Simulation summary

hydroxylated (101) face of α-cristobalite (SiO₂) bearing 4.9 Q³ silanols per nm², etch step (*O)3HfF + H2O(g) → (*O)2HfF(OH)···*OH (H2O adding across the Hf-O back bond; Hf in place of the reacting Si atom), 1.63 nm² cell by r2SCAN+rVV10 (remark: this method missed its lab check on barriers) -> reaction barrier measured from the adsorbed initial state 0.84 eV, ΔE‡ measured from the separated reactants -0.32 eV, Ea,rev 0.12 eV
Si(100) 2×1 with both atoms of every dimer bearing one F, etch step (*O)(*Si)(*SiF)SiF + F(g) → (*Si)(*SiF)SiF2 + *O• (F• breaking the Si-O back bond, from the Si side; O inserted in one of its back bonds), 1.18 nm² cell by r2SCAN+rVV10 (remark: this method missed its lab check on barriers; no saddle was found; semilocal DFT tends to lower or remove radicals' barriers) -> forward activation energy, relative to the initial state (IS) 0.00 eV